Computed values

In2O3 (space group P-3m1); DFT (r2SCAN); calculated smallest direct gap: 1.277 eV [expt.: In2O3 (Ia-3): band gap 2.6 eV]